Simulation summary

PBE0 run on alpha-germanium(IV) nitride, biaxially strained by +4.5% in the (0001) plane finished: calculated bandgap = 3.38 eV